First-principles data

Calculations on CIn2Y6 in Fm-3m with PBEsol yield a polycrystalline Poisson's ratio ν (Hill average) of 0.217, a polycrystalline longitudinal sound velocity of 4.612 km/s, an isotropic aggregate VS of 2.774 km/s and an elastic Debye temperature θD of 311.5 K. Calculations on the neutral O_i defect in hexagonal H3LaO3 (28-atom cell, from the pure elements) with HSE06 yield a ΔEf of 0.79 eV.